Simulation summary

SiGe (Cm, #8), P substitutional on Ge (P_Ge) (next to 3 Ge and 1 Si), 1/18 substitution
functional: PBE
lattice parameter a: 13.13 Å
unit-cell parameter b: 3.954 Å
c-axis lattice parameter: 5.608 Å
average of the 4 shortest interatomic distances from the doping site: 2.424 Å
relative variation of the volume per atom: -0.796 %

GeBi2S2Te2 (R3m), sheet, 2 layers
functional: rVV10
remark: doubtful
EA: 4.99 eV

Ca2Cu6P5 (Fmmm)
functional: r2SCAN
lattice parameter a: 5.646 Å
unit-cell parameter b: 5.650 Å
c-axis lattice parameter: 24.43 Å

VCr2AlO6 (R3, #146)
functional: PBE+U
remark: not the ground state
net spin moment: 0.80 μ_B/atom

wurtzite aluminum arsenide (10-10) surface (P63mc, #186), slab thickness = 13.9 Å
functional: PBEsol
ionization potential (IP): 5.36 eV
expt.: AlAs (F-43m): ionisation energy = 6 eV

caesium oxide (11-20) surface (R-3m, #166), slab thickness = 4.3 Å
functional: LDA
remark: doubtful: it includes the strain energy of another functional's geometry
surface energy: 0.16 J m⁻²

CoFe2 (010) surface (Cmmm, #65), slab thickness = 11.8 Å
functional: LDA
remark: doubtful
average DOS within approximately ±0.2 eV of the Fermi level: 0.741 states/eV per atom
spin polarisation of the electronic states near the Fermi level: -29.33 %

1T-Li2MnO2 (0001) surface, slab thickness = 15.7 Å
functional: PBEsol+U
ionization potential (IP): 2.44 eV

Cd3ZnSe4 (Cm), (010) surface, 4.2 Å film
functional: PBEsol+D3(BJ)
ionization potential (IP): 5.91 eV

chalcopyrite copper gallium selenide (110) surface, slab thickness = 5.9 Å
functional: HSE06+D3(BJ)
calculated minimum direct energy gap: 1.832 eV
expt.: bulk CuGaSe2 (chalcopyrite, I-42d): band gap = 1.7 eV (298 K)

nickel, (0001)-oriented film, ca. 12 Å thick, outermost nickel exchanged for gold
functional: r2SCAN
average DOS within approximately ±0.2 eV of the Fermi level: 1.154 states/eV per atom
spin polarisation of the electronic states near the Fermi level: -77.30 %
maximum local spin moment: 0.712 μB

WSeTe (P-3m1, #164), nanosheet, 4-layer
functional: GLLB-SC
calculated minimum direct energy gap: 1.632 eV

InAl2As2Sb (Imm2, #44)
functional: PET-OMat-S+D3(BJ) (machine-learned potential)
Voigt–Reuss–Hill shear modulus: 28.04 GPa
Young's modulus (Voigt–Reuss–Hill average): 72.71 GPa
Voigt-Reuss-Hill Poisson ratio ν_VRH: 0.297
Vickers hardness (empirical model): 4.234 GPa
v_L (polycrystal): 4.595 km s⁻¹
aggregate shear-wave velocity V_S: 2.470 km s⁻¹

Mg4CdS5 (I-4m2), (100) surface, 8.1 Å film
functional: PW91
remark: doubtful: it includes the strain energy of another functional's geometry
surface energy: 0.59 J m⁻²

ZrTa2C3 (I4/mmm), (001) surface, 6.8 Å film
functional: LDA
work function: 3.69 eV

Sc2GaBi3 (P-6m2, #187)
functional: WC
average DOS within approximately ±0.4 eV of the Fermi level: 0.599 states/eV per atom